{"formula": "amorphous GaZnO_x (Ga/Zn = 5/1)", "case": "Ga atom (bonded to 5 O; 3.82 Å from the defect) at interstitial H (charge -1; as a hydroxyl; nearest metals Zn at 2.5 Å, Ga at 2.5 Å, Ga at 2.5 Å, Ga at 2.6 Å and Ga at 2.8 Å)", "xc": "r2SCAN", "remark": "not checked against measurements; a learned potential made the glass; metals trap two of the electrons; includes a lasting rearrangement of the glass; without the cell's charged background, about 0.2 eV higher per unit of positive charge; with the core hole its sign may differ", "initial-state Ga 1s binding-energy shift (relative to its element's mean in the defect-free film) [eV]": 0.04, "initial-state Ga 1s binding-energy shift (relative to the same atom without the defect) [eV]": 0.17}